HSE06 on r²SCAN+rVV10 geometries gives a freestanding ZrO2 membrane with (110) faces and 6 cation layers, derived from the tetragonal P42/nmc polymorph (reference cell for hkl: 3.6 × 3.6 × 5.2 Å, adsorbate loading per face: 1 HF per 26 Å²) (remark: not checked against measurements) an energy of the parent bulk crystal relative to the bulk monoclinic (P21/c) phase of 95.3 meV per cation. LDA on r²SCAN+rVV10 geometries gives a slab model of the orthorhombic Pca21 Hf0.5Zr0.5O2 (011) surface (free-standing, 8 cation layers) (c as the polar axis, Hf layers alternating with Zr layers, each surface carrying 2 adsorbed H2O per 37 Å²) (remark: not checked against measurements) an energy of the parent bulk crystal relative to the bulk monoclinic (P21/c) phase of 43.3 meV per cation. PBEsol on r²SCAN+rVV10 geometries gives an unsupported (111) nanosheet comprising 4 cationic layers of orthorhombic Pbcn-HfO2 (indices defined for lattice constants 4.9, 5.7, 5.2 Å, nothing adsorbed) (remark: not checked against measurements) an energy of the parent bulk crystal relative to the bulk monoclinic (P21/c) phase of 133.1 meV per cation.